DFT results

compound; symmetry; theory; result
CsCeCl5; C2/c; r2SCAN+rVV10; "electric field gradient V_zz at Cs -2.19 ×10²¹ V/m²; electric field gradient asymmetry η at the cesium nucleus 0.18; absolute value of eQV_zz/h at the cesium nucleus 0.181 MHz; maximum cesium nuclear quadrupole resonance (NQR) frequency 0.039 MHz; electric field gradient V_zz at Ce 19.0 ×10²¹ V/m²; electric field gradient asymmetry η at the cerium nucleus 0.45"
Fr2NpS3; C2/c; r2SCAN+rVV10; "electric field gradient V_zz at Fr 12.4 ×10²¹ V/m²; electric field gradient asymmetry η at the francium nucleus 0.79"
K2RhBr5; Cmcm; r2SCAN+rVV10; "electric field gradient V_zz at K 0.82 ×10²¹ V/m²; electric field gradient asymmetry η at the potassium nucleus 0.32; absolute value of eQV_zz/h at the potassium nucleus 1.20 MHz; maximum potassium nuclear quadrupole resonance (NQR) frequency 0.611 MHz; electric field gradient V_zz at Rh 5.50 ×10²¹ V/m²; electric field gradient asymmetry η at the rhodium nucleus 0.31"
C14H17ClO3S; P21; r2SCAN+rVV10; "electric field gradient V_zz at S -28.3 ×10²¹ V/m²; electric field gradient asymmetry η at the sulfur nucleus 0.56; absolute value of eQV_zz/h at the sulfur nucleus 47.4 MHz; maximum sulfur nuclear quadrupole resonance (NQR) frequency 24.9 MHz; electric field gradient V_zz at Cl 34.0 ×10²¹ V/m²; electric field gradient asymmetry η at the chlorine nucleus 0.06"